Computed values

Calculations on a Mo atom occupying an In lattice site (MoIn) in bixbyite diindium trioxide (charge +1, spin 1, on the In site with 6 O at a mean 2.19 Å, about C2 symmetry, nucleus: In with 6 O at 2.17 to 2.26 Å, 3.82 Å from the atom with the most spin, mean of 2 alike) with PBEsol on HSE06 geometries (remark: the isotropic part lacks core polarization) yield an indium-115 isotropic HFC constant of 74.3 MHz and an axial hyperfine parameter b for indium-115 (with A∥ = a + 2b) of 0.68 MHz.
Calculations on an In atom (bonded to 6 O; 2.64 Å from the defect) at interstitial H (charge +1; as a hydroxyl; nearest metals Zn at 2.3 Å, Zn at 2.5 Å, Zn at 2.5 Å, In at 2.6 Å and Zn at 2.7 Å) in amorphous InZnO_x (In/Zn = 1/2) with r2SCAN (remark: such values missed their lab check, which had only other elements; a learned potential made the glass) yield a ¹¹⁵In C_Q of -318 MHz and an asymmetry η_Q of the quadrupole coupling tensor of 0.17.